{"compound": "Ca4YSe5", "space_group": "I4/mmm", "method": "DFT (r2SCAN)", "D(E) averaged from about 0.2 eV below to about 0.2 eV above E_F [states/eV per atom]": 0.166}
{"compound": "Y3Ge2", "space_group": "P4/mbm", "system": "(101) surface, 5.5 Å film", "method": "hybrid DFT (HSE06)", "D(E) averaged from about 0.2 eV below to about 0.2 eV above E_F [states/eV per atom]": 0.606}
{"compound": "Cu3Au-type Pt3Sn", "method": "r²SCAN+SOC", "D(E) averaged from about 0.2 eV below to about 0.2 eV above E_F [states/eV per atom]": 0.334, "average Fermi velocity [10⁵ m/s]": 2.593}
{"compound": "As2HfS2Zr", "space_group": "Imm2", "system": "(100) surface, slab thickness = 5.3 Å", "method": "hybrid DFT (HSE06)", "workfunction [eV]": 3.43}
{"compound": "Ag12SnSb3", "space_group": "Fmm2", "method": "PET-OMat-S (machine-learned potential)", "ΔH_f [eV per atom]": 0.01}
{"compound": "CdHg4STe4", "space_group": "Imm2", "method": "PET-OMat-S (machine-learned potential)", "bulk modulus K [GPa]": 36}
{"compound": "Ba2Cl2PTl", "space_group": "P-6m2", "system": "(11-20) surface, slab thickness = 6.7 Å", "method": "PBE0@PBE", "electron affinity (EA) [eV]": 1.91}
{"compound": "GaIr3Y2", "space_group": "R-3m", "system": "neutral gallium vacancy, 24-atom simulation cell", "method": "r²SCAN+D3(BJ)-ATM", "remark": "doubtful: the average over energy may be far from the value at the Fermi level itself, and can even change the other way", "D(E) averaged from about 0.4 eV below to about 0.4 eV above E_F [states/eV per atom]": 0.630}
{"compound": "AsBi3Sc8Te4", "space_group": "R-3m", "system": "neutral bismuth-on-tellurium antisite defect (site 1 of 2), 32-atom simulation cell", "method": "DFT (r2SCAN)", "D(E) averaged from about 0.4 eV below to about 0.4 eV above E_F [states/eV per atom]": 0.514}
{"compound": "MoSSe3Ta", "space_group": "P3m1", "system": "neutral interstitial tantalum, 48-atom host supercell, chemical potentials taken from the elemental phases", "method": "HSE06+D3(BJ)", "remark": "doubtful: it includes the strain energy of another functional's geometry", "E_form [eV]": -0.38}
{"compound": "CdHg2Te3", "space_group": "Pm", "system": "gold-on-cadmium substitution (site 1 of 2), 1 in every 4 substituted", "method": "PET-OMAD-S (machine-learned potential)", "ΔE_sub [eV]": 1.15}
{"compound": "VWB2", "space_group": "Amm2", "method": "DFT (LDA)", "D(E) averaged from about 0.4 eV below to about 0.4 eV above E_F [states/eV per atom]": 0.428}